First-principles data

cyclo[C(CH2CH3)CH2CH2CH2CH] adsorbed on Al/Ru-terminated RuAl(110)
functional: optB88-vdW//rev-vdW-DF2
remark: the same calculation in rev-vdW-DF2 missed its lab check on binding energies
harmonic free energy of adsorption at 10 Pa (200 °C): -0.04 eV
harmonic free energy of adsorption at 10 Pa (300 °C): 0.25 eV
harmonic free energy of adsorption at 10 Pa (400 °C): 0.54 eV

Al(dmap)Cl2 adsorbed on Al-terminated NiAl(100), dmap: 1-dimethylamino-2-propoxide
functional: optB88-vdW//rev-vdW-DF2
remark: the same calculation in rev-vdW-DF2 missed its lab check on binding energies
harmonic free energy of adsorption at 10 Pa (200 °C): -1.24 eV
harmonic free energy of adsorption at 10 Pa (300 °C): -0.94 eV
harmonic free energy of adsorption at 10 Pa (400 °C): -0.65 eV

adsorbed Al(N(CH3)2)Cl2 on the Al-terminated (10-11) facet of Ni2Al3
functional: r2SCAN+rVV10//rev-vdW-DF2
remark: the same calculation in rev-vdW-DF2 missed its lab check on binding energies
harmonic free energy of adsorption at 10 Pa (200 °C): -1.60 eV
harmonic free energy of adsorption at 10 Pa (300 °C): -1.32 eV
harmonic free energy of adsorption at 10 Pa (400 °C): -1.03 eV

H2 adsorbed on Al-terminated D023-ZrAl3(110)
functional: r2SCAN+rVV10//rev-vdW-DF2
remark: the same calculation in rev-vdW-DF2 missed its lab check on binding energies
harmonic free energy of adsorption at 10 Pa (200 °C): 0.63 eV
harmonic free energy of adsorption at 10 Pa (300 °C): 0.76 eV
harmonic free energy of adsorption at 10 Pa (400 °C): 0.89 eV

BH2I adsorbed on Mo(111)
functional: r2SCAN+rVV10//rev-vdW-DF2
remark: the same calculation in rev-vdW-DF2 missed its lab check on binding energies; some starts fell apart, so it may be short-lived
harmonic free energy of adsorption at 10 Pa (200 °C): 0.42 eV
harmonic free energy of adsorption at 10 Pa (300 °C): 0.64 eV
harmonic free energy of adsorption at 10 Pa (400 °C): 0.86 eV

Al(C2H5)2Cl adsorbed on Al-terminated theta-CuAl2(001)
functional: r2SCAN+rVV10//rev-vdW-DF2
remark: the same calculation in rev-vdW-DF2 missed its lab check on binding energies
harmonic free energy of adsorption at 10 Pa (200 °C): -0.29 eV
harmonic free energy of adsorption at 10 Pa (300 °C): -0.02 eV
harmonic free energy of adsorption at 10 Pa (400 °C): 0.24 eV

SiHCl3 adsorbed on silicon-terminated ZrSi2(021) (lattice axes c < a < b)
functional: rev-vdW-DF2
remark: this method missed its lab check on binding energies
harmonic free energy of adsorption at 10 Pa (200 °C): 0.80 eV
harmonic free energy of adsorption at 10 Pa (300 °C): 1.03 eV
harmonic free energy of adsorption at 10 Pa (400 °C): 1.26 eV

cyclo[CH2CH2CH2CH2CH2]* on Pt(111)
functional: r2SCAN+rVV10//rev-vdW-DF2
remark: the same calculation in rev-vdW-DF2 missed its lab check on binding energies
harmonic free energy of adsorption at 10 Pa (200 °C): 0.34 eV
harmonic free energy of adsorption at 10 Pa (300 °C): 0.58 eV
harmonic free energy of adsorption at 10 Pa (400 °C): 0.82 eV